DFT results

[finite-field PBEsol] (101)-oriented alpha-cristobalite SiO2 with 4.9 Q3 Si-OH surface sites per nm², those unreacted O-H bonds that were held in place (1 per cell) around the step In-O-H* + HfCl4 → In-O-HfCl3* + HCl (earlier: InMe3 binds at O-H and loses Me as CH4, then H2O replaces the grafted group's Me with OH, releasing CH4 (twice)), computational cell 1.6 nm² in area (remark: not checked against measurements; another conformer than in r2SCAN+rVV10; each bond is taken as a local mode): summed IR stretch intensity (before the step, E ⊥ surface) = 16 km/mol